Calculated properties

- Pd at the Cu(111)/TaN(0001) coincidence interface with N-terminated WC-type TaN, one solute atom per 0.66 nm², with TaN strained -0.6% and -0.6% to fit a 4:3 surface-cell match at 30° rotation: DFT-r2SCAN (remark: not checked against measurements; an idealized interface, with no sites tried inside the TaN; the fracture surfaces are metastable) free-surface segregation energy from a substitutional site in bulk Cu (negative if bound) (solute on the TaN fracture surface) 1.20 eV
- Ge(100)-(2×1), with one H on each dimer atom, band of the symmetric Hf-Cl stretch of Cl bonded to Hf (one mode per cell) at the reacting site after the step Ge-H* + HfCl4 → Ge-HfCl3* + HCl, 1.3 nm² cell: r²SCAN+rVV10 (remark: the product may have lower forms) harmonic wavenumber 380 cm-1, harmonic wavenumber with D in place of H 380 cm-1
- gaseous TiCl(NH3), name: amminechlorotitanium: r²SCAN-D4//ωB97X-D3(BJ) (remark: not checked against measurements; a ground state's spin is unsure) adiabatic ionization energy 5.94 eV, vertical electron affinity 0.55 eV, adiabatic electron affinity 0.61 eV
- Sn(NMe2)4 adsorbed on Si(100)-(2×1), with one H on each dimer atom, molecularly adsorbed at 0.85 per nm²: r²SCAN+rVV10 (remark: at best metastable, as a reacted form is lower in r2SCAN+rVV10) shortest nonbonded distance from adsorbate N to surface H 2.68 Å
- one Ir atom on free-standing monolayer 1H-MoS2 with O in place of one S of the upper face, at the transition state for passing through: r²SCAN+rVV10 height above the sheet's mid-plane 0.98 Å, Bader charge of Ir 0.04 e, Hirshfeld moment of Ir 0.02 μB, net spin moment 1 μB, shortest Ir-S distance 2.24 Å, shortest Ir-Mo distance 2.41 Å
- N* on N/Ti-terminated TiN(100), A = 1.07 nm²: rev-vdW-DF2 (remark: the surface itself rearranges) work function (9.3 per nm²) 5.69 eV, mean Bader charge per adsorbate (9.3 per nm²) -0.78 e, work function (11.2 per nm²) 5.32 eV, mean Bader charge per adsorbate (11.2 per nm²) -0.83 e
- rutile TiO2 with 1 Al for Ti and 1 Ta for Ti in 8 formula units, lowest arrangement found, (101) film clamped to the lattice of IrO2, space group P1: r²SCAN+rVV10 (remark: not checked against measurements; for one orientation of the dopants) mean bond length of Ti 1.946 Å, shortest bond of Ti 1.840 Å, effective coordination number of Ti 5.9, largest displacement of Ti from its ideal site 0.15 Å, mean bond length of Al 1.914 Å, shortest bond of Al 1.890 Å
- V_O in an W(110)/a-Al2O3/W(110) stack with 6.2 extra O atoms per nm², interface 2, a-Al2O3 side, 7.9 Å from the electrode's surface plane, site bonded to 3 Al, 8.8×10¹³ /cm²: LAK (remark: one site in one model; includes a wider rearrangement of the stack; a lone defect's would differ; not checked against measurements) formation energy at the electrode's Fermi level (against O2 molecules) 5.69 eV, scavenging energy to move this site's O into the electrode (negative if favourable) (between the electrode's inner atoms) 6.47 eV, energy to move this site's O to the nearer interface (negative if favourable) 1.71 eV
- Al3Ir (space group No. 194), r2SCAN-relaxed structure: DFT-HSE06 mean Fermi velocity 7.14 ×10⁵ m/s
- gaseous SeCl(OiPr), name: chloro(isopropoxo)selenium: ωB97M-V//ωB97X-D3(BJ) (remark: the ion is at best metastable) change in the cation's energy on relaxing from the neutral's geometry -0.36 eV
- Pca2₁ Hf0.5Zr0.5O2 with Al on 3.12% and Ta on 3.12% of the cation sites, σ = 0, one Hf15Zr15AlTaO64 SQS supercell, coherent polarization reversal with polar/spacer layer exchange: DFT-r2SCAN (remark: not checked against measurements) energy of the reversed state relative to the start, with the dopants left in place -1.7 meV per formula unit, spontaneous polarization (half the charge switched along c) 48.9 μC/cm²
- Al(CH3CH(CH2)CH3)3Cl adsorbed on Al-terminated θ-CuAl2(001): r²SCAN+rVV10//rev-vdW-DF2 (remark: the same calculation in rev-vdW-DF2 missed its lab check) formation energy (against Al(s), CH4(g), HCl(g) and H2(g)) 5.68 eV
- cristobalite-like germanium diselenide (space group No. 122), substitutional chlorine impurity at the selenium site, optimal growth conditions for doping, Cl at -1.43 eV and Se at -0.42 eV on a chemical-potential scale where the pure elements are 0: r²SCAN+rVV10 with HSE06 band edges (remark: not checked against measurements) formation energy with Fermi level at valence band top (charge +1) -0.13 eV, formation energy with Fermi level at valence band top (charge 0) 1.12 eV, formation energy with Fermi level at valence band top (charge -1) 2.46 eV, formation energy with Fermi level in mid gap 1.05 eV
- bixbyite indium oxide (space group No. 206), substitutional vanadium impurity at the indium site, at the 24d position, 6 × O at ⟨d⟩ = 2.19 Å: DFT-HSE06 distance from the V atom to its nearest neighbour, O (charge +2) 1.76 Å, displacement of the V atom from the lattice site (charge +2) 0.16 Å, distance from the V atom to its nearest neighbour, O (charge +1) 1.88 Å, displacement of the V atom from the lattice site (charge +1) 0.05 Å, distance from the V atom to its nearest neighbour, O (charge 0) 2.02 Å, displacement of the V atom from the lattice site (charge 0) 0.02 Å
- C on Si's site near the interface of SiO2 on the polar faces of 4H-SiC, 1.4 Å into the 4H-SiC from interface 2, the C face, (000-1), of 4H-SiC against SiO2, at a site bonded to 4 C: HISS (remark: one site in one model; includes a wider rearrangement of the stack; the same calculation in HSE06 missed its lab check) effective correlation energy U (charge +1) -1.24 eV, effective correlation energy U (charge -1) -0.04 eV
- bare β-Si3N4(0001), C atom (bonded to 2 C and N) of intact adsorbed aniline, coverage 0.67 per nm²: PBEsol ΔSCF on r²SCAN+rVV10 geometries (remark: not checked against measurements; the surface is metastable, as it has a lower form) core-level C 1s binding-energy shift (relative to C bonded to N and 2 C in gaseous aniline) -0.16 eV